Simulation summary

We ran PET-OMat-S (machine-learned potential) on HgGa4Bi4Te (R3m) and found that its bulk modulus B is 35 GPa. When trigonal SrSnP$_2$O$_8$ (P$\bar{3}$, trigonal) is calculated with HSE, the bulk modulus B is 50 GPa.